DFT (r2SCAN) gives a Zn atom (bonded to 4 O; 3.61 Å from the defect) at an O vacancy holding one H (charge -1; as H on metal; the missing O was bonded to 1 In and 3 Zn; nearest metals In at 1.6 Å, In at 1.8 Å, Zn at 2.0 Å, Zn at 3.6 Å and In at 3.9 Å) in amorphous InGaZnO4 (cooled at 270 K/ps) (remark: such values missed their lab check; a learned potential made the glass; metals trap two of the electrons, and in HSE06 such forms are almost never as stable as charge +1; includes a lasting rearrangement of the glass) a ⁶⁷Zn C_Q of 41.7 MHz and an EFG asymmetry parameter η of 0.31.